formula	space group	system	functional	cell volume per atom [Å³/atom]
rhombohedral Li3VTe3S	R3m	-	PBEsol	31
Sn5C3	P-43m	-	PBEsol	20
HgGa2As2	Cmmm	-	LDA	20
MnFeTe2	P-3m1	-1% biaxial strain in the (0001) plane	MACE-MPA-0 (machine-learned potential)	21